Q: What does r²SCAN give for interstitial F at the IrAl(110)/O-terminated α-quartz SiO2(0001) interface (minimum-energy site, areal solute density 1/1.27 nm⁻², commensurate 10:6 surface cells, θ = 0°, ε(SiO2) = 1.4%, -0.6%) (remark: an idealized interface, with no sites tried inside the SiO2; the partner has distorted; the host has moments that may be an artifact)?
A: The nearest Al neighbour distance from the F solute is 1.78 angstrom, the q_Bader of the F solute is -0.96 e and the V_Voronoi of the F solute is 15.3 Å3.